First-principles data

BaPt4Cd in F-43m, -2% biaxial strain in the (001) plane by r2SCAN-L -> density of states within about 0.2 eV of the Fermi energy 0.725 states/eV per atom, E$_{strained}$ − E$_{unstrained}$ 9.584 meV per atom, ⟨σ$_∥$⟩ (tension positive) -3.719 GPa
PtSiGe in Pmn2$_1$ by HSE06 -> calculated bandgap 0.00 eV
InBPAs in P3m1 by r2SCAN -> formation enthalpy 0.06 eV per atom
CaCu2Al3 in P6/mmm by PET-OMAD-S (machine-learned potential) -> volume 16.7 Å3/atom
Zn$_3$CdO$_2$S$_2$ in C2 by r2SCAN -> formation enthalpy -1.18 eV per atom
intermetallic Ti$_2$Ru$_4$IrAl$_3$ in P4mm by PBEsol (remark: without LO-TO splitting) -> maximum zone-center phonon frequency (no LO-TO splitting) 386 1/cm
intermetallic RbKLiBi in P2$_1$/m by PBEsol -> transverse acoustic velocity v$_T$ in polycrystalline form 1.405 km s⁻¹, Θ$_D$ (elastic) 138.3 K
Ga2AlP3 in P3m1, -1% biaxial strain in the (0001) plane by PBEsol+D3(BJ) -> calculated minimum vertical band gap 2.068 eV